a mean-field microkinetic model on r2SCAN+rVV10//rev-vdW-DF2 (worse than guessing on published processes) gives (MeCp)Ir(COD)-based thermal ALD of Ir on the Ir(111) substrate with O3 as the counter-reactant (doses: 10 Pa for 2 s then 100 Pa for 10 s, with 5 s purges, cod: 1,5-cyclooctadiene) (remark: this model missed its lab check; the model has no sink for the precursor's carbon, so any that stays limits growth; no sign that the precursor is stable; saturation is unsure, as dense layers rebuild the surface) a highest temperature of the ALD window (scanned from 50 to 400 °C) of 400 °C.
GGA-PBEsol predicts that the band of the Hf-Cl stretch of Cl bonded to two Hf (one mode per cell) at the reacting site after the step O-H* + O-HfCl3* → (O)2HfCl2* + HCl (earlier: HfCl4 binds at O-H and loses Cl as HCl) on hydroxylated monoclinic HfO2(-111) with terminal and bridging OH densities of 2.3 and 2.3 nm⁻² respectively (1.3 nm² supercell) (remark: the product may have lower forms) has a mean length of the stretching bonds of 2.375 Å.
rev-vdW-DF2//r2SCAN+rVV10 gives the reaction triazole → C2H3N3* (with its ring open; triazole = 1,2,4-triazole) on bare Ru(0001) (1.01 nm² cell) (remark: r2SCAN+rVV10 missed its lab check on barriers) an activation barrier (from the adsorbed state) of 0.47 eV and a transition-state energy (relative to the separated reactants) of -0.82 eV.
r²SCAN gives an In atom (with a share of the trapped electrons; neighbours O at 2.15, 2.18, 2.19, 2.24 and 2.41 Å; nearest metal Ga at 2.73 Å; 1.94 Å from the defect) at an O vacancy (charge 0; the missing O was bonded to 1 In and 2 Ga; nearest metals Ga at 1.2 Å, In at 1.9 Å, Ga at 2.1 Å, Ga at 3.3 Å and Zn at 3.4 Å) in a-InGaZnO (In:Ga:Zn = 2:1:2) (remark: such values missed their lab check, which had only other elements; a learned potential made the glass; it may ionize in a larger cell; the sign means little, as η is near 1) a quadrupole coupling C_Q of ¹¹⁵In of -142 MHz and a field-gradient asymmetry η of 0.94.